Task: estimate the scalar-relativistic ωB97M-V result for an isolated neutral Mn–Se atom pair (lowest state found, E(AB) − E(A) − E(B)) (remark: not checked against measurements).
Answer: interaction energy (2 Å apart) -1.803 eV

Q: What does scalar-relativistic ωB97M-V give for an isolated neutral Cs–Hf atom pair (lowest state found, E(AB) − E(A) − E(B)) (remark: not checked against measurements; lacks spin-orbit coupling, which matters here)?
A: The interaction energy (2 Å apart) is 7.523 eV, the interaction energy (2.2 Å apart) is 3.571 eV, the interaction energy (2.4 Å apart) is 1.643 eV, the interaction energy (2.6 Å apart) is 0.688 eV, the interaction energy (2.8 Å apart) is 0.196 eV and the interaction energy (3 Å apart) is -0.056 eV.

Task: estimate the scalar-relativistic ωB97M-V result for an isolated neutral Ni–I atom pair (lowest state found, E(AB) − E(A) − E(B)) (remark: not checked against measurements).
Answer: interaction energy (0.7 Å apart) 689.3 eV, interaction energy (0.8 Å apart) 422.2 eV, interaction energy (0.9 Å apart) 258.4 eV, interaction energy (1 Å apart) 157.0 eV, interaction energy (1.1 Å apart) 96.77 eV and interaction energy (1.2 Å apart) 60.87 eV

Q: What does scalar-relativistic ωB97M-V give for an isolated pair of neutral Nb and In atoms (lowest electronic state found, relative to the separate atoms) (remark: not checked against measurements)?
A: The interaction energy (0.8 Å apart) is 583.1 eV, the interaction energy (0.9 Å apart) is 355.8 eV, the interaction energy (1 Å apart) is 226.3 eV, the interaction energy (1.1 Å apart) is 148.6 eV, the interaction energy (1.2 Å apart) is 99.63 eV and the interaction energy (1.3 Å apart) is 67.33 eV.